Simulation summary

* Ba1 Cu2 Zn3(310) surface [Cmcm, #63]: r²SCAN+rVV10 specific surface energy 1.05 J m-2
* Pb1 Sb1 Tl2(120) surface [Pbcm, #57]: r²SCAN+rVV10 specific surface energy 0.43 J m-2
* La4YTe7 [Cm], (20-3) surface: r²SCAN+rVV10 specific surface energy 0.61 J m-2
* Bi5 S7(201) surface [C2/m, #12]: r²SCAN+rVV10 specific surface energy 0.29 J m-2
* Ca2Mn(PO4)2·2H2O [P-1], (001) surface: r²SCAN+U+rVV10 specific surface energy 0.54 J m-2
* MgTiRh [P4/nmm], (001) surface: r2SCAN specific surface energy 0.70 J m-2
* BaGa2As2 [P2/m], (210) surface: r2SCAN specific surface energy 0.40 J m-2
* Ti8FeCu3 [P4/mmm], (106) surface, no spin: r2SCAN specific surface energy 2.15 J m-2
* Fe1 Ge1 Mn1(10-12) surface [P-3m1, #164]: r2SCAN specific surface energy 1.30 J m-2
* Hg5 Te8 Tl2(001) surface [I-4m2, #119]: r²SCAN+rVV10 specific surface energy 0.31 J m-2
* Ag18 Fe1 N6 O18 Se5(10-11) surface [P3, #143]: r2SCAN (remark: may be polar) specific surface energy 0.58 J m-2
* BaHg12Cd11O24 [C2/m], (10-2) surface: r2SCAN (remark: perhaps lowered by a distortion) specific surface energy 0.42 J m-2